Computed values

SevenNet-0 (machine-learned potential) run on SSeTi, nanosheet, cell parameters taken from ZrSSe finished: lowest optical phonon at the zone centre (negative if imaginary) = 69.36 cm⁻¹
DFT-PBEsol run on AuFeSe2 (space group Amm2) (remark: doubtful) finished: magnetic moment = 0.78 μB per atom
PET-MAD-S 1.6 (machine-learned potential) run on Mg₃PbSe₂Te₂ (space group No. 160) finished: elastic constant C44 = 33.31 GPa, Poisson's ratio (Hill average) = 0.253, longitudinal speed of sound in a polycrystal = 4.023 km/s, transverse speed of sound in a polycrystal = 2.313 km/s, elastic Debye temperature = 259.8 K
DFT (r2SCAN) run on CsLiTa2O6 (space group Pmm2) finished: hole mass (harmonic mean over directions) = 1.465 m_e